Calculated properties

compound, case, method, remark, result
Pca2_1 Hf0.5Zr0.5O2 (011) slab in vacuum (4 cation layers), "polar axis c, Hf and Zr in alternate planes, 1×2 cell, with 1 × (O²⁻ added on the positive face and O²⁻ taken off on the negative face) per 75 Å² cell, faces named by its polarization as cut", HSE06 on r2SCAN+rVV10 geometries, "not checked against measurements; the film left that phase as it relaxed, and what it became depends on the search; the bare film is only metastable", total-energy difference from the pristine slab per charge pair introduced at the surfaces (negative = stabilizing) -2.787 eV
Si-O scission by H3PO4(aq) in SiF3-OSn(OH)3 (Sn silicate cluster), "with 3 extra explicit water molecules and 1 M etchant, via an associative route", ωB97M-V/C-PCM//B3LYP-D4, "this method missed its lab check; in ωB97M-V/SMD it lies below a neighboring minimum, so is no barrier from that side; includes the metal's uptake of water; the metal may hold too few waters; forms with a further bridge, which can be much lower, were left out", ΔG‡ of TS4 (H transfer) measured from the separated reactants at 25 °C -41.9 kJ/mol
vdW bilayer of Al2Te3 with α-In2Se3-type layers stacked AbBcA BaCcB and their four-coordinate sides pointing away from each other, "site letters run upward through the stack, cations lowercase and anions uppercase", rev-vdW-DF2, not checked against measurements, valence band edge referenced to the upper vacuum level -4.376 eV; E_CBM w.r.t. the vacuum above the top surface -3.636 eV
the reaction Ru(EtCp)2* → Ru(cyclo[C(CHCH3)CHCHCHCH])(EtCp)* + H* on Al-terminated RuAl(100) precovered with 22.3 Ru per nm², 1.61 nm² cell, harmonic transition-state theory on r2SCAN+rVV10//rev-vdW-DF2, "the same calculation in rev-vdW-DF2 missed its lab check on clean surfaces' barriers; may include the slab's own magnetism; an adsorbate's ring lies on the surface, and has nearly left its metal; it may split as it lands; the search may have missed a lower arrangement of the layer; may be too fast, as any rise to the separated fragments isn't counted", log10 of the forward rate coefficient in s⁻¹ at 200 °C 12.7; log10 of the forward rate coefficient in s⁻¹ at 300 °C 12.8; log10 of the forward rate coefficient in s⁻¹ at 400 °C 12.8
H-atom loss on electron ionization of gaseous MnH(CO)4 (products: Mn(CO)4⁺ + H + 2 e⁻), -, CCSD(T)//ωB97X-D3(BJ), not checked against measurements; some of this molecule's thresholds have a large triples correction; a ground state's spin is unsure, thermochemical reaction threshold ΔE(0 K) 10.11 eV
HF2⁻ attack on a SiF3-OSi(OH)3 cluster representing SiO2 with Si–O bond rupture in aqueous medium, "A-type (associative) path, +1 explicit H2O, 1 M etchant", r2SCAN-D4/SMD//B3LYP-D4, this method missed its lab check; the change with temperature is unreliable; with so few waters the barrier may be far off, lg(k/s⁻¹) per bond from Eyring theory at 80 °C and c(etchant) = 1 mol/L 7.6
O(ads) layer on the stepped Ir(211) surface, O coverage of 5.5 atoms/nm², r2SCAN+rVV10 on rescaled rev-vdW-DF2 geometries, the same calculation in rev-vdW-DF2 missed its lab check on pure metals, "E_ads per O atom vs. gas-phase H2O − H2, negative when exothermic 0.34 eV"
amorphous HfO2 with a surface fluorine density of 6.7 nm⁻², "surface Hf atom (bonded to 6 O, and to F of the adsorbate; 3.8 Å below the adsorbate-free surface's top heavy atom; one of 2 alike) beside reacted NF3 (split into NO (with O from the slab, with no bond to the surface) and 3 × F (on Hf)), coverage 0.84 × 10¹⁴ cm⁻²", r2SCAN on r2SCAN+rVV10 geometries, "one small patch, and a learned potential made the glass; the surface is metastable, as it has a lower form; other products may be lower", Hf Bader charge (ground state) 2.64 e; Bader charge of Hf with the core hole (hole charge included) 2.78 e